{"compound": "elementary step HI* → H* + I* on the Si-terminated TaSi₂(101̄2) surface bearing 7.9 pre-adsorbed Si per nm²", "system": "supercell area of 1.53 nm²", "method": "r2SCAN+rVV10//rev-vdW-DF2", "remark": "not checked against measurements; the surface itself rearranges", "ΔE of reaction with adsorbates at infinite separation [eV]": -1.23}
{"compound": "reaction Ta(NH2)(Cp)* + H* → Ta(NH2)* + CpH* on N-terminated ε-TaN(10-11)", "method": "RPBE//rev-vdW-DF2", "remark": "this method puts whole depositions too far uphill", "ΔE of reaction with adsorbates at infinite separation [eV]": 1.59}
{"compound": "β-Si₃N₄(0001) terminated with 6.0 NH₂ and 6.0 NH groups per nm²", "system": "reaction Ta-N-H* + TiCl4 → Ta-N-TiCl3* + HCl (next cycle's ligand exchange; following N-H* + TaCl5 → N-TaCl4* + HCl and then N-TaCl4* + NH3 → N-TaCl3(NH2)* + HCl and then N-TaCl3(NH2)* + NH3 → N-TaCl2(NH2)2* + HCl and then N-TaCl2(NH2)2* + NH3 → N-TaCl(NH2)3* + HCl and then N-TaCl(NH2)3* + NH3 → N-Ta(NH2)4* + HCl; the grafted Ta is bonded to one NH of the surface), cell area 1.50 nm²", "method": "RPBE//r2SCAN+rVV10", "remark": "not checked against measurements", "overall reaction energy ΔE (isolated reactants → isolated products) [eV]": 0.31, "E(adsorbed products before desorption) − E(separated reactants) [eV]": 0.34, "desorption energy of the gas-phase product [eV]": -0.03}
{"compound": "reaction Cu(CF3C(O)CC(CF3)O)(cod)* → Cu(cod)* + CF3C(O)CC(CF3)O* on Cu(111)", "system": "cod: 1,5-cyclooctadiene", "method": "r2SCAN+rVV10//rev-vdW-DF2", "remark": "this method puts whole depositions too far uphill", "ΔE of reaction with adsorbates at infinite separation [eV]": -0.09}